Calculated properties

Within rMGGAC, BiYO2F2 [P-4m2, tetragonal] is found to have a theoretical widest band gap in the vicinity of the Fermi level of 2.648 eV and a theoretical energy of the lowest unoccupied state relative to the highest occupied state of 2.648 eV. Within r²SCAN, PdNb3 [Cmmm, orthorhombic] is found to have a length of lattice vector a of 3.420 angstrom, a unit-cell parameter b of 4.406 angstrom, a unit-cell edge length c of 9.077 angstrom, a calculated density of 9.353 g/cm³, a nearest-neighbor distance averaged over all atoms of 2.773 angstrom and a minimum interatomic distance of 2.767 angstrom. Y2PTe [P6_3/mmc, hexagonal] was studied in PET-OMat-S (machine-learned potential), where its bulk elastic modulus equals 71 GPa. Bi substituting for Cd in Yb2CdS4 [I41/amd] (1 in 4) was studied in HSE06 (remark: doubtful), where its average DOS within approximately ±0.4 eV of the Fermi level equals 0.638 states/eV per atom.